DFT results

Calculations on AlTiBi2O6 (R3) with TPSS yield a density of states within about 0.2 eV of the Fermi energy of 0.313 states/eV per atom.
Calculations on SiGe (P3m1) (under an applied pressure of 2 GPa) with GGA-PBEsol yield a volume change of -2.293 %.